{"formula": "wurtzite gallium nitride", "sg": "P63mc", "case": "vacancy–Li defect pair (VN–LiGa), charge 0, spin 1/2, about Cs symmetry, nucleus: Ga with 4 N at 1.93 to 1.98 Å, 3.09 Å from the atom with the most spin, mean of 2 alike", "xc": "r2SCAN on HSE06 geometries", "remark": "this charge is never the stable one; rough, as it's sensitive to the k-mesh; the isotropic part lacks core polarization; in a test radical the isotropic part was over 25% off the all-electron value", "isotropic hf interaction constant a of ⁶⁹Ga [MHz]": 31.2, "b(⁶⁹Ga) (axial hf term, A∥ = a + 2b) [MHz]": 2.34}